| crystal | space group | system | method | remark | result |
|---|---|---|---|---|---|
| La2Ni3AlGe4 | C222 | As substituting for Ge (site 1 of 3), 1 in 12 | DFT (PBEsol) | - | density of states within about 0.4 eV of the Fermi energy 0.426 states/eV per atom |
| γ-TiCu | P4/nmm | - | DFT (PBEsol) | - | density of states within about 0.4 eV of the Fermi energy 0.599 states/eV per atom |
| Fe7B3 | P63mc | neutral Fe vacancy (site 1 of 3), 40-atom cell | DFT (r2SCAN) | - | density of states within about 0.4 eV of the Fermi energy 0.490 states/eV per atom; spin polarization near the Fermi level -32.77 %; net magnetic moment of the simulation cell (spin only) 61.6 μ_B; largest atomic spin magnetic moment 2.614 μ_B |
| tetragonal Cu<sub>3</sub>SbSe<sub>4</sub> | I-42m, No. 121 | - | r²SCAN+D3(BJ)-ATM | - | density of states within about 0.4 eV of the Fermi energy 0.323 states/eV per atom |
| triclinic Sr<sub>3</sub>PtSn<sub>3</sub> | P-1, No. 2 | La<sub>Sr</sub> (15-fold site), 1 of 12 replaced | TASK | doubtful: the average over energy may be far from the value at the Fermi level itself, and can even change the other way | density of states within about 0.4 eV of the Fermi energy 0.332 states/eV per atom |
| Pt | - | Nb<sub>Pt</sub>, x_Nb = 6.25% | WC | - | density of states within about 0.4 eV of the Fermi energy 1.195 states/eV per atom |
| orthorhombic Ca<sub>2</sub>AgGa<sub>3</sub>Ge<sub>4</sub> | C222, No. 21 | - | BEEF-vdW | - | density of states within about 0.4 eV of the Fermi energy 0.313 states/eV per atom |
| Ba2CaCu2ZnO6 | P4/mmm | - | hybrid DFT (HSE06) | - | density of states within about 0.4 eV of the Fermi energy 0.097 states/eV per atom |